Ti-Co-Al compound Ti₃Co₄Al [P4/mmm, #123]; r2SCAN meta-GGA; bulk modulus B0 169 GPa